Crystal; Symmetry; Case; lab value; Functional; Remark; Computed energy gap [eV]
PbVS3; Cmc21; antiferromagnetic order between adjacent (001) planes; -; HSE06; -; 1.58
NbSn2Te6; C2/m; -; -; HSE06+D3(BJ); -; 0.00
cubic LaAlO3; Pm-3m; -; LaAlO3 (perovskite): band gap = 5.6 eV (d-state bandgap); LDA; -; 3.45
Rb2VI5Br; I4mm; -; -; HSE06; -; 1.01
K2TeBr4I2; C2/m; -; -; revTPSS; -; 2.09
Hf2Cu2GeSiSb2; P-4m2; -; -; r2SCAN+SOC; -; 0.00
BaMgZn2; R3m; -; -; HSE06; -; 0.00
γ′-U2Mo; -; -; -; HSE06; -; 0.00
IrRh3Pt12; Imm2; -; -; SCAN+rVV10; -; 0.00
ordered In0.25Al0.75P; Amm2; (100) plane strained biaxially by +2%, remaining dimensions unchanged; -; HSE06; -; 2.06
C11H12FIN4O3; P1; P = 1 GPa; -; HSE06+D3(BJ); -; 3.81
PtCu3; P4/nmm; +1.2% equibiaxial strain in (001); unstrained PtCu3 (disordered fcc (A1), Fm-3m): band gap = 0 eV (metallic, no gap); TM; -; 0.00
MoO3; Cmcm; -1.6% equibiaxial strain in (100); unstrained MoO3 (α): band gap = 3.0 eV (approximate, reported values vary from 2.7 to 3.2 eV); LDA; -; 0.00
ordered CoMoSi1.5Ge0.5; P4mm; -; -; r2SCAN; -; 0.00
Zr3Nb3Ir2; Pmm2; -; -; HSE06; -; 0.00
VSe; Cmcm; -; -; PBE0-1/3; doubtful; 3.80